Simulation summary

With HSE06 on r2SCAN geometries, we obtain for a Zn atom (neighbours O at 1.89, 1.98 and 2.00 Å; nearest metal Ga at 2.78 Å; 2.04 Å from the defect) at an O vacancy (charge +1; the missing O was bonded to 1 Ga and 2 Zn; nearest metals Ga at 1.5 Å, Zn at 2.0 Å, Zn at 2.0 Å, Ga at 2.9 Å and Ga at 3.0 Å) in amorphous InGaZnO4 (cooled at 3 K/ps) (remark: a learned potential made the glass; this form is never the stable one in HSE06) a s-orbital spin population in the atom's PAW sphere of 0.020 electrons, a p-orbital spin population in the atom's PAW sphere of 0.030 electrons and a spin-up minus spin-down d occupation in the atom's PAW sphere of 0.014 electrons.